Computed values

1. vacancy-ordered double perovskite rubidium hexachlorostannate: r²SCAN shear modulus (VRH average) 8.13 GPa, Hill-averaged Young's modulus 20.63 GPa, C11 22.57 GPa, C12 10.99 GPa, C44 10.21 GPa
2. VTiGe2Si2 (No. 22): PET-OMat-S (machine-learned potential) shear modulus (VRH average) 103.2 GPa, Hill-averaged Young's modulus 248.7 GPa
3. Cd2MgTe3 (cadmium magnesium telluride) (No. 119): PET-OMat-S (machine-learned potential) shear modulus (VRH average) 12.58 GPa, Hill-averaged Young's modulus 33.67 GPa, C11 55.58 GPa, C12 19.79 GPa, C13 29.48 GPa, C33 43.77 GPa
4. SiGe (No. 119): Tersoff (force field) shear modulus (VRH average) 55.49 GPa, Hill-averaged Young's modulus 137.1 GPa, C11 168.8 GPa, C12 31.77 GPa, C13 59.20 GPa, C33 138.4 GPa
5. Hg3P2 (Pn-3m): SevenNet-0 (machine-learned potential) shear modulus (VRH average) 2.47 GPa, Hill-averaged Young's modulus 7.31 GPa, C11 60.79 GPa, C12 45.29 GPa, C44 0.86 GPa, isotropic Poisson ratio (VRH) 0.476
6. ZrVTi2Ge2Si6 (No. 5): PET-OMat-S (machine-learned potential) shear modulus (VRH average) 96.47 GPa, Hill-averaged Young's modulus 233.3 GPa, isotropic Poisson ratio (VRH) 0.209, longitudinal wave velocity of the polycrystalline aggregate 7.164 km/s, polycrystalline transverse sound velocity 4.344 km/s, Debye temperature ΘD from the average sound velocity 580.4 K
7. Ti4NbN5 (titanium niobium nitride) (No. 12): SevenNet-l3i5 (machine-learned potential) shear modulus (VRH average) 132.2 GPa, Hill-averaged Young's modulus 346.9 GPa, isotropic Poisson ratio (VRH) 0.312, longitudinal wave velocity of the polycrystalline aggregate 9.013 km/s, polycrystalline transverse sound velocity 4.707 km/s, Debye temperature ΘD from the average sound velocity 731.0 K
8. titanium orthosilicate (No. 113): rigid-ion Morse (force field) shear modulus (VRH average) 137.6 GPa, Hill-averaged Young's modulus 350.6 GPa, C11 397.6 GPa, C12 145.0 GPa, C13 186.2 GPa, C33 533.2 GPa
9. MnP-type chromium phosphide: PET-OMat-S (machine-learned potential) shear modulus (VRH average) 127.7 GPa, Hill-averaged Young's modulus 303.4 GPa
10. wurtzite indium arsenide (No. 186), in the InP lattice: GGA-PBE shear modulus (VRH average) 22.87 GPa, Hill-averaged Young's modulus 62.63 GPa, C11 113.1 GPa, C12 70.35 GPa, C13 54.70 GPa, C33 132.8 GPa; vs measured: unstrained InAs (F-43m): shear modulus = 28 GPa, Young's modulus = 74 GPa
11. cesium cadmium triiodide (No. 221): r²SCAN shear modulus (VRH average) 10.84 GPa, Hill-averaged Young's modulus 27.97 GPa, C11 38.67 GPa, C12 13.92 GPa, C44 9.93 GPa
12. HfSiC2 (No. 186): PET-OMAD-S (machine-learned potential) shear modulus (VRH average) 56.51 GPa, Hill-averaged Young's modulus 152.5 GPa, C11 275.1 GPa, C12 103.2 GPa, C13 123.2 GPa, C33 264.4 GPa